hexagonal TaReP$_{2}$ [#187], (11$\bar{2}$4) surface plane
functional: r²SCAN
work function Φ: 4.46 eV

tetragonal Mg$_{6}$GeSb [#129], (115) surface plane
functional: r²SCAN
work function Φ: 3.62 eV

orthorhombic MoNiB$_{2}$ [#62], (001) surface plane, non-spin-polarized
functional: r²SCAN
work function Φ: 4.95 eV

tetragonal ReTc$_{2}$Si [#123], (001) surface plane
functional: r²SCAN
work function Φ: 4.79 eV

CrB-type YGe [Cmcm], (010) surface
functional: r²SCAN
work function Φ: 2.48 eV

rhombohedral CaCu$_{2}$Al [#166], (10$\bar{1}$1) surface plane
functional: r²SCAN
work function Φ: 2.66 eV

cubic Bi$_{2}$Ta$_{3}$Te$_{5}$ [#217], (100) surface plane
functional: r²SCAN+rVV10
work function Φ: 4.57 eV

orthorhombic Sr$_{2}$CaGa$_{8}$ [#71], (101) surface plane
functional: r²SCAN
work function Φ: 2.90 eV